{"formula": "SH/H-terminated Ge(100)-(2×1), one SH and one H per dimer, with the SH groups all on one side of the row", "case": "etch step (*Ge)2(*GeH)Ge(SH) + HF(g) → (*Ge)2GeF(SH) + *GeH2 (HF breaking the Ge-Ge dimer bond), initial geometry of the site Ge: Ge–S 2.26 Å, Ge–Ge 2.45, 2.46 and 2.50 Å, 1.28 nm² in-plane cell", "xc": "RPBE//r2SCAN+rVV10", "remark": "not checked against measurements", "pre-reaction adsorption energy, negative for a bound state [eV]": -0.19, "E(product) − E(separated reactants) [eV]": 0.19}
{"formula": "bare amorphous Al2O3", "case": "etch step CF4(g) → CF3 (on 1 Al and 1 O) + F (on 1 Al) (CF4 breaking its C-F bond), 1.11 nm² cell", "xc": "HSE06-D3(BJ)//r2SCAN+rVV10", "remark": "not checked against measurements; one patch of a glass that a learned potential made", "pre-reaction adsorption energy (negative = favorable) [eV]": -0.21, "E(product) − E(separated reactants) [eV]": -2.32}